Relaxed structures from a DFT study of the reaction SiH4* → SiH3* + H* on Ni/Si-terminated NiSi(111) precovered with 8.6 CO per nm²

They can include metastable forms and reference structures, such as a clean host or a free molecule. Learned potentials proposed many of the starting structures, and made any amorphous part.

A slab (C10Ni42O10Si48), relaxed in rev-vdW-DF2 with the first 51 atoms held:
110
Lattice="12.2077 0 0 -3.6401 9.4845 0 0 0 25" pbc="T T F"
Si 10.925 0.632 6
Si 5.643 3.794 6
Si 0.36 6.955 6
Ni 10.224 2.833 6.214
Ni 4.942 5.995 6.214
Ni -0.341 9.156 6.214
Si 5.426 0.475 6.349
Si 0.144 3.637 6.349
Si 7.069 6.798 6.349
Si 1.746 1.488 6.425
Si 8.671 4.65 6.425
Si 3.389 7.811 6.425
Ni 3.874 2.291 6.56
Ni -1.409 5.453 6.56
Ni 5.516 8.614 6.56
Si 8.455 1.331 6.774
Si 3.172 4.492 6.774
Si -2.11 7.654 6.774
Ni 6.365 2.25 7.511
Ni 1.083 5.412 7.511
Ni 8.008 8.573 7.511
Ni -0.119 1.743 7.78
Ni 6.806 4.905 7.78
Ni 1.523 8.066 7.78
Si 9.998 2.662 8.517
Si 4.716 5.824 8.517
Si -0.567 8.985 8.517
Ni 2.372 1.702 8.731
Ni 9.297 4.863 8.731
Ni 4.015 8.025 8.731
Si 6.102 0.357 8.942
Si 4.499 2.505 8.866
Si 0.82 3.518 8.942
Si -0.783 5.667 8.866
Si 7.745 6.68 8.942
Si 6.142 8.828 8.866
Ni 8.229 1.16 9.077
Ni 2.947 4.321 9.077
Ni -2.336 7.483 9.077
Si 0.603 0.2 9.291
Si 7.528 3.361 9.291
Si 2.246 6.522 9.291
Ni 10.721 1.119 10.028
Ni 5.438 4.28 10.028
Ni 0.156 7.441 10.028
Ni 4.236 0.612 10.296
Ni -1.046 3.773 10.296
Ni 5.879 6.934 10.296
Si 2.147 1.531 11.033
Si 9.072 4.692 11.033
Si 3.789 7.854 11.033
Ni 8.364 6.863 11.183
Ni 6.695 0.593 11.291
Si 8.849 1.394 11.345
Ni 1.417 3.73 11.287
Si 3.574 4.53 11.393
Si -1.714 7.687 11.37
Si 6.863 8.701 11.428
Si 5.228 2.415 11.45
Si -0.092 5.546 11.516
Ni 7.322 3.207 11.629
Ni 2.027 6.324 11.613
Ni -3.26 9.482 11.61
Si -0.305 2.223 11.844
Si 1.328 8.541 11.776
Si 6.554 5.415 11.875
Ni -0.81 9.466 12.519
Ni 9.764 3.12 12.584
Ni 4.982 8.952 12.625
Ni 3.375 2.595 12.662
Ni 4.403 6.281 12.659
Ni -1.996 5.785 12.805
Si 8.209 6.671 13.495
Si 6.443 0.326 13.675
Si 1.156 3.558 13.654
Ni 5.887 2.632 13.846
Si 0.998 0.409 13.876
Si 9.522 1.178 13.882
Si 7.961 3.82 13.881
Si -1.067 7.574 13.905
Ni 7.448 8.863 13.856
Si 2.557 6.756 14.004
Ni 1.05 8.426 14.002
Ni 0.362 5.757 14.077
Ni -0.586 2.078 14.225
Si 4.187 4.413 14.178
Si 3.92 1.11 14.311
Si -1.453 4.258 14.339
Ni 6.317 5.451 14.274
Si 5.419 7.577 14.291
C 2.765 3.157 14.493
C 8.071 0.15 14.553
C -1.929 8.638 15.299
O 3.029 2.132 15.418
O 4.672 8.581 15.474
C 6.188 2.427 15.591
C 9.224 4.123 15.551
C 3.371 5.632 15.575
C 7.404 8.692 15.637
C 0.325 5.807 15.874
C -0.382 2.161 16.012
C 6.382 5.557 16.071
O -1.972 8.617 16.492
O 6.352 2.274 16.72
O 8.965 4.149 16.708
O 3.287 5.73 16.749
O 7.426 8.596 16.782
O 0.308 5.836 17.022
O -0.175 2.256 17.136
O 6.381 5.643 17.213
